Computed values

formula	system	functional	lowest non-acoustic phonon frequency at the Gamma point [1/cm]
solid Mo(C5H5)(allyl)(CO)2	molecular crystal, P21/c, Z = 8 per primitive cell, hypothetical packing taken from the Cr analogue, ordered model of a disordered structure	rev-vdW-DF2	11
solid Tm(C2H12B2N)3(thf) (C2H12B2N has SMILES [BH3-][N+]([BH3-])(C)C)	crystalline molecular solid, P21/c symmetry, primitive-cell Z = 4	rev-vdW-DF2	28